Computed values

Ni4O24Ta7V (010) surface (No. 1) by r²SCAN+U → E_surf 1.27 J m-2
InZr (111) surface (No. 63) by PBEsol → E_surf 1.30 J m-2